First-principles data

Calculations on the reactant complex of the gas-phase protolysis ReF6 + N2H4 → Re(NH2NH)F5 + HF (doublet) with ωB97X-D3(BJ) (remark: spin-contaminated) yield a H-F bond distance (bond that forms during the reaction) of 2.16 Å and a Mayer bond order of the H–F bond formed in the reaction of 0.00.
Calculations on the reaction Mg-O-H* + SiMe3(NMe2) → Mg-O-SiMe3* + HNMe2 (next cycle's ligand exchange; following O-H* + MgCp2 → O-Mg(C5H5)* + CpH and then O-Mg(C5H5)* + H2O → O-Mg(OH)* + CpH; the grafted Mg is bonded to two O and one OH of the surface) on hydroxylated α-cristobalite SiO2(101) (single silanols, 4.9 OH/nm²) (cell area 1.63 nm²) with HSE06-D3(BJ)//r²SCAN+rVV10 (remark: not checked against measurements; other bonds change too; the reference surface relaxed to a lower form; the starting fragment isn't quite the equation's) yield an overall reaction energy ΔE (isolated reactants → isolated products) of -0.73 eV, an energy of the adsorbed products relative to the separated reactants, prior to desorption of -1.68 eV and an E_des of the gas-phase product of 0.95 eV.
With r²SCAN+rVV10, we obtain for an antiparallel bilayer of CdI2-type ZnBr2 on SnS2 with AbC BaC stacking (site letters run upward, cations lowercase and anions uppercase, layers constrained to equal in-plane lattice constants) (remark: not checked against measurements) a vacuum-aligned VBM (top-side vacuum, at fractional distance 0.32 from Γ to M) of -7.082 eV, a fraction of the VBM probability density in layer 1 from the bottom of 96 %, a fraction of the VBM probability density in layer 2 from the bottom of 4 %, a CBM at M vs. vacuum (top surface) of -5.132 eV, a layer 1 character of the conduction-band minimum (bottom layer = 1) of 99 % and a layer 2 character of the conduction-band minimum (bottom layer = 1) of 1 %.
Calculations on an O atom (bonded to 3 In and 1 Zn; 2.92 Å from the defect) at an O vacancy holding one H (charge +1; as H on metal; the missing O was bonded to 3 In and 1 Zn; nearest metals Zn at 2.0 Å, In at 2.1 Å, In at 2.2 Å, In at 2.8 Å and In at 3.5 Å) in amorphous In-Zn oxide (In:Zn = 2:1) with r2SCAN (remark: such values missed their lab check; a learned potential made the glass) yield a C_Q(¹⁷O) of -1.81 MHz and an EFG asymmetry parameter η of 0.85.
With r²SCAN ΔSCF on r²SCAN+rVV10 geometries, we obtain for a surface Ta atom (bonded to 5 N, and to C of the adsorbate; 2.6 Å below the adsorbate-free surface's top heavy atom) beside reacted CF2 (split into C (on N and Ta) and 2 × F (on Ta)) on structurally distorted (100)-oriented cubic TaN with a bare surface (adsorbate coverage of 0.65 per nm²) (remark: its lab check passed, but had no case like this; the thin slab distorts; the surface is metastable, as it has a lower form; the slab is probably too thin, so it may be 0.4 eV off; other products may be lower) an EB(Ta 4f7/2) − EB(substrate Ta 4f7/2) of -0.61 eV, an initial-state term of ΔEB(Ta 4f7/2) relative to the substrate line of -0.86 eV and a final-state relaxation term in BE(Ta 4f7/2) − BE(substrate Ta 4f7/2) of 0.25 eV.
Calculations on the aqueous-phase attack of the NH2O⁻ ion that cleaves the Si–N bond of SiF3-NHSiH3 (a cluster representing silicon nitride) (explicit solvation by 3 further H2O, 1 mol dm⁻³ etchant, by an associative mechanism) with r²SCAN-D4/SMD//B3LYP-D4 (remark: this method missed its lab check) yield a Gibbs free energy of TS2 (Si–O bond formation) relative to the separated reactants at 25 °C of -16.2 kJ/mol.
Calculations on the complexation reaction [Fe(H2O)6]³⁺ + C4H5NO4²⁻ = [Fe(C4H5NO4)(H2O)3]⁺ + 3 H2O in water (ligand, in any protonation state: iminodiacetate) with r²SCAN-D4/SMD//B3LYP-D4 with 12 explicit outer waters (remark: the same calculation in ωB97M-V/SMD missed its lab check; the method's mean absolute error on like measurements is 2.9 log units; a structure keeps a stray imaginary mode) yield a binding constant expressed as log10 K at 25 °C of 20.1.
With LAK on r²SCAN geometries, we obtain for a Ga atom (neighbours O at 1.80, 1.85, 1.88 and 1.93 Å; nearest metal Ga at 2.98 Å; 7.28 Å from the defect) at an O vacancy (charge +1; the missing O was bonded to 3 Ga; nearest metals Ga at 1.9 Å, Ga at 2.2 Å, Ga at 3.1 Å, Ga at 3.1 Å and Ga at 3.2 Å) in glassy Ga2O3 (remark: not checked against measurements; a learned potential made the glass; the isotropic part lacks core polarization; this form is never the stable one in HSE06) an A_iso(⁶⁹Ga) of 230 MHz, a smallest-magnitude ⁶⁹Ga A-tensor principal value of 220 MHz, an intermediate-magnitude principal component of the gallium-69 hyperfine interaction of 221 MHz and a largest-magnitude ⁶⁹Ga A-tensor principal component of 249 MHz.
Calculations on vanadium at the Ti position in rutile (O2Ti) (total magnetic moment 1 μB for q = 0 and 2 μB for q = -1) with r2SCAN (remark: depends on the cell's size; such energies were too low in their lab check) yield a vertical optical ionization energy, electron to the conduction band, initial charge state -1 of 1.24 eV.
With r2SCAN, we obtain for V segregant at the N-terminated Cu(111)/WC-type TaN(0001) coincidence interface (interfacial solute density of one atom per 0.66 nm², 4:3 surface cells in coincidence at 30°, TaN side strained by -0.6% and -0.6%) (remark: not checked against measurements; an idealized interface, with no sites tried inside the TaN; the two sides sheared, so it depends on the coverage; the fracture surfaces are metastable) a solute segregation energy to the free TaN fracture surface relative to a substitutional site in bulk Cu (negative if bound) of -3.69 eV.
Calculations on a Zn atom (bonded to 3 O and 1 H; to 4 O without the defect; 1.74 Å from the defect) at an O vacancy holding one H (charge +1; as H on metal; the missing O was bonded to 1 In, 1 Ga and 1 Zn; nearest metals Ga at 1.7 Å, Zn at 1.8 Å, In at 2.3 Å, Zn at 3.4 Å and In at 3.5 Å) in amorphous In-Ga-Zn oxide (In:Ga:Zn = 5:1:3) with r2SCAN (remark: not checked against measurements; a learned potential made the glass; without the cell's charged background, about 0.2 eV higher per unit of positive charge; with the core hole its sign may differ) yield an initial-state chemical shift of the Zn 1s binding energy from its mean in the defect-free film of 0.93 eV and an initial-state Zn 1s core-level shift (CLS) from the same atom's binding energy in the pristine structure of 1.00 eV.
Calculations on a C atom (bonded to H, O and 2 C; one of 4 alike) of intact adsorbed Ti(OiPr)4 on clean (010)-oriented NiSi surface (Pnma convention, b shorter than a and c) (adsorbate coverage of 0.44 per nm²) with r²SCAN ΔSCF on r²SCAN+rVV10 geometries (remark: not checked against measurements; the thin slab distorts; the surface is metastable, as it has a lower form; partly dissociated, with a bond stretched by over 18%) yield a core-level C 1s binding-energy shift (relative to C bonded to H, O and 2 C in gaseous Ti(OiPr)4, after adding the adsorbate-free surface's work function) of -0.33 eV, an initial-state part of the C 1s shift (relative to C bonded to H, O and 2 C in gaseous Ti(OiPr)4, after adding the adsorbate-free surface's work function) of 1.65 eV and a final-state (screening) part of the C 1s shift (relative to C bonded to H, O and 2 C in gaseous Ti(OiPr)4, after adding the adsorbate-free surface's work function) of -1.98 eV.
With r²SCAN+rVV10, we obtain for a Cl atom (bonded to 3 W of the surface; one of 2 alike) of the adsorbed product of the step TiCl3* → TiCl2* + Cl* (earlier: TiCl4 dissociates at its bond to Cl) on pristine tungsten (110) substrate (adsorbate coverage of 0.88 per nm²) (remark: the product may have lower forms) a distance from Cl to the nearest surface W atom of 2.48 Å, a maximum bond length r_max(Cl–W_surf) of 2.60 Å and a vertical distance above the highest heavy atom of the adsorbate-free surface of 1.9 Å.
Calculations on interstitial-type H defect near the interface of an orthorhombic HfO2(100) layer on non-crystalline Al2O3 (0.2 Å into the amorphous Al2O3 from interface 1, bonded to 1 O at charge +1, bonded to 2 Al at charge -1, Fermi level at the VBM of orthorhombic HfO2, against H2 molecules) with HISS (remark: one site in one model; its depth differs with its charge; not checked against measurements) yield a formation energy, charge state -1 of 5.65 eV.
Calculations on diffusion of the pair of substitutional Al and a vacancy on Si sites along the Σ11 (113)[1-10] symmetric tilt grain boundary in fluorite NiSi2 with PBEsol (remark: not checked against measurements) yield a segregation energy relative to the same defect in bulk NiSi2 (negative = favourable) of -0.73 eV.
Calculations on Ni at the Ga position in zinc blende GaP (total magnetic moment 3 μB for q = 0 and 2 μB for q = -1) with DD-r²SCAN yield a mass-weighted lattice relaxation ΔQ between the 0 and -1 charge states of 1.80 amu^½ Å and a largest atom displacement on changing charge state, 0/-1 of 0.14 Å.